Calculated properties

According to DFT (PBEsol), In2Al3As3P2 (space group R3m) (+1% biaxial strain in the (0001) plane, other dimensions held) (remark: without LO-TO splitting) has a highest phonon wavenumber at q = 0 (without LO–TO splitting) of 433 cm^-1. At the DFT (PBEsol) level, TiZnGa2 (space group P4/mmm) shows a ΔH$_f$ of -0.4 eV/atom. According to r2SCAN+D4, CsRbTlInO4 (space group P2/m) (remark: doubtful) has a directionally averaged hole effective mass (harmonic mean) of 1.271 m₀. According to r2SCAN+SOC, alpha′-Ag$_3$In has a density of states within about 0.2 eV of the Fermi energy of 0.289 states/eV per atom and an avg. Fermi velocity v$_F$ of 12.59 10⁵ m/s.